When a surface Ru atom (bonded to 9 Ru, and to C of the adsorbate; 0.1 Å above the adsorbate-free surface's top heavy atom) beside intact adsorbed CO2 on adsorbate-free Ru(0001) (adsorbed at a surface density of 0.99 × 10¹⁴ per cm²) is calculated with r2SCAN ΔSCF on r2SCAN+rVV10 geometries, the core-level Ru 3d5/2 binding energy (from the Fermi level, calibrated to one measured line) is 279.72 eV, the core-level Ru 3d5/2 binding-energy shift (relative to the substrate's own line) is -0.28 eV, the initial-state part of the Ru 3d5/2 shift (relative to the substrate's own line) is -0.27 eV and the final-state (screening) part of the Ru 3d5/2 shift (relative to the substrate's own line) is -0.01 eV.
When a Ru atom (in C5H5Ru; bonded to 5 C, and to 4 Cu of the surface) of the adsorbed product of the step RuCp2 → Ru(C5H5)* + C5H5* on adsorbate-free Cu(111) (adsorbed at a surface density of 1.14 × 10¹⁴ per cm²) is calculated with PBEsol ΔSCF on r2SCAN+rVV10 geometries (remark: its lab check passed, but had no case like this; its calibration, in a metal, may not carry over; the product may have lower forms; less sure for a transition metal in a compound), the core-level Ru 3d5/2 binding energy (from the Fermi level, calibrated to one measured line) is 279.35 eV.
When a surface Ru atom (bonded to H, 6 Al and 4 Ru, and to C and Pt of the adsorbate; 0.2 Å above the adsorbate-free surface's top heavy atom) beside reacted Pt(MeCp)Me3 (split into C8H12Pt (on Al and Ru), CH3 (on Al and Ru) and H (on Ru)) on RuAl(110) (clean surface) (adsorbed at a surface density of 1.00 × 10¹⁴ per cm²) is calculated with PBEsol ΔSCF on r2SCAN+rVV10 geometries (remark: its lab check passed, but had no case like this; its calibration, in a metal, may not carry over; other products may be lower), the core-level Ru 3d5/2 binding energy (from the Fermi level, calibrated to one measured line) is 279.23 eV.